Simulation summary

Task: estimate the DFT (r2SCAN) result for neutral antisite gallium on the indium sublattice (Ga(In)) in InGaO3 in R32 (40-atom supercell, elemental reference states).
Answer: defect formation enthalpy ΔHf -0.5 eV

Task: estimate the PET-MAD-S 1.6 (machine-learned potential) result for a neutral missing titanium atom (v(Ti)) (site 4 of 5) in Hf2Ti5IrSi8 in Pm (32-atom supercell, elemental reference states).
Answer: defect formation enthalpy ΔHf 2.5 eV

Q: What does MACE-MPA-0 (machine-learned potential) give for a neutral missing germanium atom (v(Ge)) (site 2 of 2) in Ge2SbGaTe5 in P3m1 (36-atom supercell, elemental reference states) (remark: doubtful: it includes the strain energy of another functional's geometry)?
A: The defect formation enthalpy ΔHf is 0.3 eV.

Q: What does MACE-MPA-0 (machine-learned potential) give for neutral antisite platinum on the yttrium sublattice (Pt(Y)) in cubic Laves phase Pt2Y (Y-rich environment, 24 atoms per supercell)?
A: The defect formation enthalpy ΔHf is 3.0 eV.

Task: estimate the PET-OMat-S (machine-learned potential) result for a neutral missing ytterbium atom (v(Yb)) in CrB-type YbSi (Yb-rich environment, 32 atoms per supercell).
Answer: defect formation enthalpy ΔHf 3.1 eV

Task: estimate the DFT (PBEsol) result for a neutral missing yttrium atom (v(Y)) in LaYAl2O6 in R32 (40-atom supercell, elemental reference states).
Answer: defect formation enthalpy ΔHf 12.1 eV

Task: estimate the MACE-MPA-0 (machine-learned potential) result for neutral interstitial nitrogen (N(i)) in β-Ge3N4 in P6_3/m (Ge-rich environment, 28 atoms per supercell).
Answer: defect formation enthalpy ΔHf 4.1 eV

Task: estimate the DFT (LDA) result for a neutral missing tellurium atom (v(Te)) in CdZnSeTe in P3m1 (36-atom supercell, elemental reference states) (remark: doubtful: it includes the strain energy of another functional's geometry).
Answer: defect formation enthalpy ΔHf 3.1 eV

Q: What does DFT (PBEsol) give for a neutral hydrogen interstitial (H(i)) in TaWMoSi6 in Cm (27-atom supercell, elemental reference states)?
A: The defect formation enthalpy ΔHf is 0.6 eV.

Q: What does rSCAN give for neutral antisite magnesium on the zirconium sublattice (Mg(Zr)) in Mg2Zr3O8 in P6_3mc (26-atom supercell, elemental reference states) (remark: doubtful: it includes the strain energy of another functional's geometry)?
A: The defect formation enthalpy ΔHf is 7.1 eV.

Task: estimate the DFT (PBE) result for neutral antisite germanium on the silicon sublattice (Ge(Si)) (next to 2 Ge, 7 Si and 5 Ta) in Ta3Ge2Si4 in C2 (27-atom supercell, elemental reference states).
Answer: defect formation enthalpy ΔHf 0.4 eV

Q: What does SevenNet-0 (machine-learned potential) give for a neutral missing cadmium atom (v(Cd)) in Cu2CdO4 in I4_1/amd (28-atom supercell, elemental reference states)?
A: The defect formation enthalpy ΔHf is 3.8 eV.